DFT results

With HSE06, we obtain for the (110) surface of Au5Ga2Ge2 [C2/m] (10.5 Å film) (remark: doubtful: it includes the strain energy of another functional's geometry) a surface energy of 0.54 J/m².
Calculations on a (100)-oriented SrZn2AlSi surface [I4mm] (film 6.4 angstroms in thickness) with PBEsol yield a surface energy of 1.05 J/m².
Calculations on the (110) surface of RuPt [P4/mmm] (7.6 Å film) with PET-OMat-S (machine-learned potential) yield a surface energy of 2.42 J/m².
Calculations on a (100)-oriented SrRhGa surface [P4/nmm] (film 13.1 angstroms in thickness) with PET-MAD-S 1.6 (machine-learned potential) yield a surface energy of 0.97 J/m².
With SevenNet-0 (machine-learned potential), we obtain for a (11-20)-oriented RbAu3Si surface [R3m] (film 6.8 angstroms in thickness) a surface energy of 0.45 J/m².
With r2SCAN+rVV10, we obtain for the (100) surface of InGaAl2P4 [I-42m] (8.4 Å film) a surface energy of 1.39 J/m².
With r2SCAN, we obtain for a (001)-oriented LaVO4 surface [I41/a] (film 14.8 angstroms in thickness) a surface energy of 0.73 J/m².
Calculations on a (110)-oriented Ru2NiAl3 surface [P4/mmm] (film 8.4 angstroms in thickness) with PBEsol yield a surface energy of 2.32 J/m².
With BEEF-vdW, we obtain for a (100)-oriented Ni3In surface [I4/mmm] (film 3.8 angstroms in thickness) (remark: doubtful: it includes the strain energy of another functional's geometry) a surface energy of 1.40 J/m².
With PET-OMat-S (machine-learned potential), we obtain for a (10-10)-oriented Y3PdAl3Si2 surface [P-62m] (film 5.9 angstroms in thickness) a surface energy of 1.21 J/m².
Calculations on a (11-20)-oriented InAl3As3Sb surface [P3m1] (film 6.2 angstroms in thickness) with HSE06 yield a surface energy of 0.61 J/m².
Calculations on a (010)-oriented PtNiCu6 surface [C2/m] (film 5.5 angstroms in thickness) with MACE-MPA-0 (machine-learned potential) yield a surface energy of 1.51 J/m².
Calculations on a (0001)-oriented TaCo3 surface [P63/mmc] (film 6.2 angstroms in thickness) with HSE06 (remark: doubtful: it includes the strain energy of another functional's geometry) yield a surface energy of 1.17 J/m².
With HSE06, we obtain for a (100)-oriented Fe7Si surface [I4/mmm] (film 3.9 angstroms in thickness) (remark: doubtful: it includes the strain energy of another functional's geometry) a surface energy of 2.04 J/m².
With HISS, we obtain for the (001) surface of Au2Ag8In [C2/m] (12.5 Å film) (remark: doubtful: it includes the strain energy of another functional's geometry) a surface energy of 1.06 J/m².
With r2SCAN, we obtain for a (001)-oriented MgTi4N5 surface [Immm] (film 14.9 angstroms in thickness) a surface energy of 3.15 J/m².
Calculations on a (100)-oriented Au5Ag4In2 surface [Pbam] (film 10.5 angstroms in thickness) with HSE06 (remark: doubtful: it includes the strain energy of another functional's geometry) yield a surface energy of 0.81 J/m².
With PBEsol, we obtain for the (110) surface of LaYRhCu [F-43m] (7.4 Å film) a surface energy of 1.04 J/m².
Calculations on a (11-20)-oriented YAlCO surface [P63mc] (film 5.1 angstroms in thickness) with HSE06 yield a surface energy of 1.91 J/m².
With PET-OMat-S (machine-learned potential), we obtain for a (110)-oriented Sc5Ir4In surface [P4/mmm] (film 4.4 angstroms in thickness) a surface energy of 1.38 J/m².
With PBEsol, we obtain for a (11-20)-oriented SrGa5 surface [P6/mmm] (film 11.4 angstroms in thickness) a surface energy of 0.75 J/m².
Calculations on a (100)-oriented ScTiP surface [P4/nmm] (film 13.0 angstroms in thickness) with HSE06 (remark: doubtful: it includes the strain energy of another functional's geometry) yield a surface energy of 1.88 J/m².
Calculations on the (010) surface of MnNi5 [Cmmm] (10.5 Å film) with r2SCAN (remark: doubtful) yield a surface energy of 2.52 J/m².
With HSE12s+SOC, we obtain for the (11-20) surface of PbSnO3 [R-3] (10.9 Å film) (remark: doubtful: it includes the strain energy of another functional's geometry) a surface energy of 0.74 J/m².